Computed values

Compound; Space group; Theory; Energy of mixing from MgGeSbAs and MgGeAsP in the I212121 structure [meV/atom]
Mg2Ge2SbAs2P; C2; MS2; 0.211